Calculated properties

According to r2SCAN, nickel monosilicide in Pnma (MnP structure with b < a < c, strained uniaxially along the (001) normal, no lateral cell relaxation) has a ρv² of the slowest elastic wave at 6% elongation of 28.8 GPa and a ρv² of the slowest elastic wave at 9% elongation of 23.8 GPa.
At the HSE06 level, a gold interstitial defect in rhombohedral LAO (Δμi = 0 for all elements, relative to the elemental phases) (remark: a lower state may be missing; not checked against measurements) shows a defect formation enthalpy with the Fermi energy at midgap of 9.35 eV, a most stable charge state with the Fermi level at midgap of 1 e, a formation energy at the VBM for charge state +3 of 2.54 eV, a formation energy at the VBM for charge state +2 of 4.51 eV and a formation energy at the VBM for charge state +1 of 6.61 eV.
At the PBEsol level, the band of the umbrella of CH3 bonded to C (2 modes per cell) at the reacting site after the step ZnEt2 → ZnEt* + Et* on pristine Rh(111) (1.0 nm² supercell) (remark: not checked against measurements; the product may have lower forms) shows an infrared band strength per cell for out-of-plane polarisation of 3.2 km/mol.
At the rev-vdW-DF2//r2SCAN+rVV10 level, the reaction NH3(g) → N(surface) + 3/2 H2(g) on initially unpassivated iridium (100) surface with nitrogen adsorbed to an areal density of 10.2 atoms/nm² (surface unit cell of 1.18 nm²) (remark: r2SCAN+rVV10 missed its lab check; a rebuilt layer, which a real surface needn't reach) shows a mean energy of reaction for building up this coverage from zero of 0.96 eV.
At the PBEsol level, diffusion of the pair of substitutional S and a vacancy on Co sites along the Σ11 (113)[1-10] symmetric tilt grain boundary in fluorite CoSi2 (remark: not checked against measurements; a path might leave an antisite behind; not relaxed in its magnetic state; a lower path may exist) shows an energy barrier to migration along [33-2] of 4.35 eV, a lowest activation energy for migration along the boundary minus that in the bulk of 1.80 eV and a migration barrier in the easiest direction minus the bulk's, plus the segregation energy of -0.32 eV.
According to LAK on r2SCAN geometries, MgZnO₂ (Pmc2₁) with 3.12% Mo on the Zn site, 6.6×10²⁰ Mo atoms/cm³ (ordered alloy, periodic array of neutral dopants, at the undoped r2SCAN lattice, site symmetry 1, no spin-orbit coupling) (remark: not checked against measurements; another form is close in energy, and other methods may prefer it) has a second-lowest majority-spin Mo d conduction-band level, mean energy above the VBM of 4.91 eV, a minimum energy of the second-lowest majority-spin Mo d band within the conduction band, measured from the valence-band edge of 4.59 eV, a top of the second-lowest majority-spin Mo d level in the conduction band above the valence band edge of 5.23 eV, an occupation of the second-lowest resonant Mo d level in the conduction band, spin-majority channel of 0.0 % and a percentage of the second-lowest majority-spin Mo d level in the conduction band residing on the Mo atom of 36 %.
At the HSE06 level, the gallium–molybdenum complex (Ga_{In}–Mo_{In}) in bixbyite indium(III) oxide in Ia-3 (charge +2, spin 1/2, on the In site with 6 O at a mean 2.19 Å and the In site with 6 O at a mean 2.19 Å, about C1 symmetry, nucleus: In with 6 O at 2.15 to 2.35 Å, 3.36 Å from the atom with the most spin) (remark: the isotropic part lacks core polarization) shows an isotropic part of the ¹¹⁵In hyperfine interaction of 65.8 MHz and an anisotropic ¹¹⁵In hyperfine interaction constant b (A∥ = a + 2b) of 0.88 MHz.
At the r2SCAN ΔSCF on r2SCAN+rVV10 geometries level, a C atom (bonded to H and 2 C, and to W of the surface) of intact adsorbed HfCp(NMe2)3 on bare W(110) (coverage 0.88 per nm²) (remark: not checked against measurements; partly dissociated, with a bond stretched by over 18%) shows a core-level C 1s binding-energy shift (relative to C bonded to H, 2 C and Hf in gaseous HfCp(NMe2)3, after adding the adsorbate-free surface's work function) of -0.89 eV, an initial-state part of the C 1s shift (relative to C bonded to H, 2 C and Hf in gaseous HfCp(NMe2)3, after adding the adsorbate-free surface's work function) of 1.77 eV and a final-state (screening) part of the C 1s shift (relative to C bonded to H, 2 C and Hf in gaseous HfCp(NMe2)3, after adding the adsorbate-free surface's work function) of -2.66 eV.
According to r2SCAN on r2SCAN+rVV10 geometries, a C atom (in C5MoO5; bonded to O and Mo) of reacted Mo(CO)6 (split into C5MoO5 (on Pt) and CO (on Pt)) on bare Pt(111) surface (at a coverage of 0.94/nm²) (remark: other products may be lower) has a ground-state q_Bader(C) of 1.01 e.
According to rev-vdW-DF2//r2SCAN+rVV10, the ligand transfer F* + AlCl(CH3)2 → CH3* + AlFCl(CH3), which hands CH3 to a top Sc atom (originally bonded to 5 F; already with 1 CH3 in place of as many F) on ScF₃(100) (5-fold-coordinated site) (surface unit cell of 1.62 nm²) (remark: r2SCAN+rVV10 missed its lab check on barriers; a higher saddle may lie on the way; a lower path may exist; other bonds change too) has an activation energy from the adsorbed state of 1.95 eV, an energy of the TS referenced to the separated reactants of 0.00 eV and a barrier for the reverse step, starting from the adsorbed products of 0.25 eV.
According to one-shot HSE06 on r2SCAN+rVV10 orbitals and geometries, a free-standing (101) slab of polar orthorhombic (Pca21) HfO₂ with 4 cation layers (c-axis polarization, 1×2 surface periodicity, positive face gaining and negative face losing 1 O²⁻ per 73 Å²) (remark: not checked against measurements; the bare film is only metastable; it may have no barrier to the lower form; only metastable) has an E(film with charges on its faces) − E(bare film), per charge pair of -0.615 eV and a change in ionization potential relative to the bare film (from the bulk VBM, averaged over both surfaces) of 0.54 eV.
According to r2SCAN, an O atom (bonded to 4 Ga; to 3 Ga without the defect; 3.95 Å from the defect) at an O vacancy holding one H (charge -1; as H on metal; the missing O was bonded to 3 Ga; nearest metals Ga at 1.9 Å, Ga at 2.0 Å, Ga at 2.5 Å, Ga at 2.9 Å and Zn at 3.0 Å) in amorphous oxide of Ga and Zn in the atomic ratio 5:1 (remark: such values missed their lab check; a learned potential made the glass; metals trap two of the electrons; includes a lasting rearrangement of the glass; the sign means little, as η is near 1) has a ¹⁷O quadrupolar coupling constant C_Q of -2.66 MHz and an electric-field-gradient (EFG) asymmetry η of 0.99.
According to DD-PBE0, a-In-Si-O (In:Si = 5:1) containing an H_i defect (site-averaged, EF at the CBM, relative to ½H₂) (remark: a learned potential made the glass; not checked against measurements) has a charged-state formation energy (q = +1) of -0.62 eV and a formation energy E_f of the -1 charge state (-1 state restricted to the hydride) of 0.79 eV.
According to HISS, Al on Zr's site next to interstitial H in HfZrO4 in Pc (net spin 1 μB at charge -1 and 0 μB at charge -2, in a metastable form at charge -2) (remark: one charge is never the lowest (negative U); the host itself traps this carrier about as well; this method missed its lab check) has a (-/2-) level relative to the valence band maximum of 6.35 eV and a (-/2-) level's depth below the conduction band minimum of 0.15 eV.
At the optB88-vdW on rev-vdW-DF2 geometries level, an ordered monolayer of the carboxylic acid C13H26O2 (R-COOH → RCOO* + H*, R = dodecyl, H* on a surface anion) on pristine RuO₂(110) (3.4 molecules/nm², 2 per cell) (remark: not checked against measurements; r2SCAN+rVV10's magnetism here may be an artefact; noisy by about 0.05 eV) shows a substrate workfunction (WF) before SAM deposition of 5.76 eV.
According to r2SCAN+rVV10, a shorted capacitor of polar (Pca21) ZrO2 (111) between Au(111) electrodes (6 cation planes thick, fcc Au strained to fit the film, abrupt single-domain model, polarization counted from cubic fluorite) (remark: not checked against measurements; the electrode is strained by up to 6.8%; an electrode reconstructed) has a P⊥ (E = 0, mid-film structure, vs. cubic fluorite) of 28.2 μC/cm², an electric displacement at the centre of the film of 27.2 μC/cm² and an out-of-plane strain at the film center relative to bulk with the same in-plane lattice parameters of -0.1 %.
At the DD-r2SCAN level, Ba on Zr's site in monoclinic ZrO2 in P21/c (net spin 2 μB at charge +2 and 1 μB at charge +1) (remark: the same atoms are lower as another defect) shows a mass-weighted lattice relaxation ΔQ between the +2 and +1 charge states of 2.87 amu^½ Å and a largest single-atom relaxation between charge states +2 and +1 of 0.21 Å.
At the binary-encounter-Bethe (BEB) theory on Hartree-Fock orbitals with an ωB97M-V threshold level, gaseous MnBr3 (name: manganese tribromide) (remark: not checked against measurements; its ionization threshold is unsure) shows an electron-impact ionization rate constant (Maxwellian EEDF, Te = 2 eV) of 3.4e-16 m³/s and an electron-impact ionization rate constant (Maxwellian EEDF, Te = 3 eV) of 3.1e-15 m³/s.
At the harmonic transition-state theory on rev-vdW-DF2 level, SiF₃* → SiF₂* + F* on the Mo/Si-terminated (110) surface of tetragonal MoSi₂ (remark: this method missed its lab check on barriers) shows a decadic logarithm of the forward rate coefficient in s⁻¹ at 200 °C of 5.5, a decadic logarithm of the forward rate coefficient in s⁻¹ at 300 °C of 6.8, a decadic logarithm of the forward rate coefficient in s⁻¹ at 400 °C of 7.7 and a log10 of the reverse rate coefficient in s⁻¹ per surface site at 300 °C, for unit coverages of the reacting species of 11.6.
According to transition-state theory with Eckart tunneling on PBE0-D3(BJ)//ωB97X-D3(BJ), the gas-phase protolysis Sc(MeCp)3 + HI → Sc(MeCp)2I + MeCpH (MeCpH: 1-methylcyclopentadiene) (remark: the same calculation in ωB97M-V missed its lab check on rates) has a log10 rate constant (cm3 molecule-1 s-1, 100 °C, high-P limit) of -13.2, a log10 rate constant (cm3 molecule-1 s-1, 200 °C, high-P limit) of -13.3, a log10 rate constant (cm3 molecule-1 s-1, 300 °C, high-P limit) of -13.4 and a log10 rate constant (cm3 molecule-1 s-1, 400 °C, high-P limit) of -13.4.
According to r2SCAN molecular dynamics, the recoil ejection of Zn from the surface of bare wurtzite ZnO(10-10) after O → 2 Cl substitution at 1.5 nm⁻² (outward normal kick of 13.85 eV, Zn site with 2 Zn-O and 2 Zn-Cl bonds to the surface, 2.85 Å down from the uppermost atom, 1.34 nm² surface cell at 0 K, one trajectory) has a polar emission angle of ZnCl on clearing the surface of 4 degrees, a parallel kinetic energy E∥ of ZnCl on clearing the surface of 0.01 eV, an internal (rotational + vibrational) kinetic energy of the ejected ZnCl as it comes clear of 0.07 eV, an Ek(slab) when the ZnCl gets clear of the surface of 1.49 eV and a maximum atomic displacement in the slab as the ZnCl clears the surface of 1.45 Å.
At the RPBE on r2SCAN geometries level, manganese on the aluminum site in OsAl in Pm-3m (chemical potentials bounded by the elemental phases or spontaneous vacancy formation, competing compounds not considered) (remark: not checked against measurements) shows a solution energy of Mn under Os-rich conditions, relative to bulk Mn of -0.25 eV and a solution energy of Mn under Al-rich conditions, relative to bulk Mn of 0.47 eV.
According to HISS, manganese on the titanium site in rutile titanium dioxide (spin-polarized, total moment 3 μB at charge state 0 and 4 μB at charge state -1) (remark: depends on the cell's size; such barriers missed their lab check, and real ones can be far lower) has a nonradiative electron capture barrier in the Marcus approximation, charge state 0 before capture of 0.26 eV.
At the PBE0-D3(BJ) on r2SCAN+rVV10 geometries level, the reaction Si-C + HBr → Si-Br + H-C of one molecule with one Si-C bond in hydrogen-free silicon oxycarbide glass with 9 atomic percent carbon (simulated as Si₄₂C₁₀O₆₄) (site: 1.97 Å Si–C bond selected for low product energy, Si coordinated by 3 O and 1 C, leaving C by 4 Si, angles to the bond 100°, 110° and 111°) (remark: the glass is a bond-switching model) shows a computed zone-centre energy gap of the cell prior to the molecule's arrival of 6.84 eV, a computed Eg (supercell, Γ, pre-reaction complex) of 6.84 eV and a computed zone-centre energy gap of the cell at the product geometry of 6.69 eV.